First-principles data

Mn5Si3-type Si3Zr5 (P63/mcm), Cd atom occupying a Zr lattice site (Cd_Zr) (15-fold site), 1 in 20 by hybrid DFT (HSE06) -> density of states within about 0.4 eV of the Fermi energy 0.381 states/eV per atom
Y4InS2 (P21/m) by AM05 -> density of states within about 0.4 eV of the Fermi energy 0.642 states/eV per atom
MgZnS2 (Pnma), (100) surface, 9.4 Å film by r2SCAN+D3(BJ) -> calculated direct gap Eg,dir 2.784 eV
monoclinic BiS2Sc4 (P21/m), Sn atom occupying a Bi lattice site (Sn_Bi), 1 in 4 by DFT (r2SCAN) -> substitution energy 0.03 eV
orthorhombic CoNiSi4 (Pmmn) by DFT (r2SCAN) -> density of states within about 0.4 eV of the Fermi energy 0.177 states/eV per atom
monoclinic GaRh8Y3 (Cm) by SG4 -> density of states within about 0.4 eV of the Fermi energy 0.935 states/eV per atom
orthorhombic bismuth metasilicate (Cmc21), Se atom occupying an O lattice site (Se_O) (1-fold site), 1 in 20 by DFT (r2SCAN) -> lattice parameter a 16.00 Å, b lattice parameter 5.594 Å, cell parameter along the c axis 5.365 Å, average nearest-neighbor distance at the doped site 2.192 Å, volume change per atom 6.797 %
Al3IrNb2, thin (10-10)-oriented layer, about 9 Å thick (on the ordered crystal's own axes), with Co for the outermost Al by DFT (r2SCAN) (remark: doubtful: the cell isn't fully relaxed) -> density of states within about 0.2 eV of the Fermi energy 0.421 states/eV per atom, spin polarization near EF 0.87 %, highest spin magnetic moment among all atomic sites 1.953 μB
trigonal Ca2CdO3 (P-3m1), Cl atom occupying an O lattice site (Cl_O) (next to 3 Ca and 3 Cd), 1 in 12 by mTASK (remark: doubtful: the moment doesn't fit the electron count, so bands are partly filled on this k-mesh) -> total spin magnetic moment of the cell 0.778 μB, highest spin magnetic moment among all atomic sites 0.092 μB
orthorhombic Ir5Ti6W (Cmmm), (010) face, 12.9 Å film by DFT (PBEsol) -> E_vac − EF 4.60 eV
monoclinic Ag6AuCu3 (C2) by DFT (r2SCAN) -> volume 15.7 Å^3/atom
orthorhombic As3Ga4Sb (Pmm2), Se atom occupying an As lattice site (Se_As) (site 1 of 2), 1 in 12 by DFT (PBEsol) (remark: doubtful) -> substitution energy 0.26 eV
orthorhombic MnSiY (Pnma), neutral interstitial Mn (Mn_i), 24-atom cell, from the pure elements by r2SCAN+rVV10 (remark: doubtful: it includes the strain energy of another functional's geometry) -> defect formation enthalpy ΔHf 2.58 eV
trigonal C2Hf5N4Ti (P-3m1), neutral Hf vacancy defect (v_Hf) (site 2 of 3), 36-atom cell by DFT (r2SCAN) -> density of states within about 0.4 eV of the Fermi energy 0.187 states/eV per atom
orthorhombic Co5NiPt4 (Cmmm) by PET-OMat-S (machine-learned potential) -> volume 12.9 Å^3/atom
monoclinic Pt2S3Se3Ta (Cm), 2D sheet, 1 layer by DFT (r2SCAN) (remark: doubtful: it includes the strain energy of another functional's geometry) -> formation enthalpy -0.58 eV per atom
monoclinic Ag2Au5 (C2/c), (110) face, 9.3 Å film by HISS -> density of states within about 0.2 eV of the Fermi energy 0.228 states/eV per atom
Mg2VIn3S8 (R-3m), neutral Cu interstitial, 28-atom cell by DFT (r2SCAN) -> max. displacement of host atoms 0.397 Å
D019 Co3W (P63/mmc), Cd atom occupying a W lattice site (Cd_W), 1 in 6 by DFT (PBEsol) -> lattice parameter a 5.061 Å, cell parameter along the c axis 4.067 Å, mean dopant-site bond length (CN = 12) 2.579 Å, volume change per atom 1.139 %
monoclinic BiOsSe (P21/c), (010) face, 12.8 Å film by SevenNet-l3i5 (machine-learned potential) -> specific surface energy 0.70 J/m²
Ag2AlCu3, thin (001)-oriented layer, about 13 Å thick (on the ordered crystal's own axes), with Ni for the outermost Ag by PBEsol+DMFT -> calculated bandgap energy 0.00 eV
A15 Nb3Te, In atom occupying a Nb lattice site (In_Nb), 1 in 24 by rev-vdW-DF2 (remark: doubtful: it includes the strain energy of another functional's geometry) -> substitution energy 2.16 eV
C15 TaV2, Sc atom occupying a Ta lattice site (Sc_Ta), 25% Sc by DFT (PBEsol) -> lattice parameter a 7.102 Å, mean dopant-site bond length (CN = 16) 3.005 Å, volume change per atom 2.185 %
Cd5Hg3S8 (P3m1), Te substituting for S (site 3 of 8), 1 in 24 by DFT (r2SCAN) -> calculated HOMO-LUMO energy gap ΔEHL 0.464 eV
tetragonal niobium oxide arsenate (NbAsO5) (P4/n), (100) face, 6.6 Å film by HSE12+SOC -> calculated bandgap energy 5.00 eV
monoclinic Be2HgSe4Zn (Cm), As atom occupying a Se lattice site (As_Se) (next to 3 Be and 1 Zn), 12.5% As by hybrid DFT (HSE06) -> calculated largest eigenvalue gap in the neighborhood of the Fermi level 1.728 eV, calculated HOMO-LUMO energy gap ΔEHL 0.000 eV
orthorhombic AlHfNTi2 (Cmcm), (110) face, 6.0 Å film by DFT (PBEsol) -> E_vac − EF 3.57 eV
tetragonal RuSb2Sr (P4/nmm), (100) face, 10.9 Å film by DFT (r2SCAN) -> specific surface energy 1.00 J/m²
tetragonal Co5Ta4 (I4/mmm), (100) face, 16.0 Å film by hybrid DFT (HSE06) (remark: doubtful: it includes the strain energy of another functional's geometry) -> specific surface energy 3.20 J/m²
hexagonal CoSiTi (P-62m), Cd atom occupying a Co lattice site (Cd_Co), 1 in 9 by DFT (r2SCAN) -> lattice parameter a 6.025 Å, cell parameter along the c axis 3.717 Å, mean dopant-site bond length (CN = 12) 2.738 Å, volume change per atom 3.243 %
CsCl-type AgSc, (110) face, 9.6 Å film by PET-OMat-S (machine-learned potential) -> specific surface energy 1.02 J/m²
rhombohedral Nb2Ni3Si (R-3m), neutral Ni-on-Nb antisite defect (Ni_Nb), 24-atom cell by AM05 -> density of states within about 0.4 eV of the Fermi energy 1.018 states/eV per atom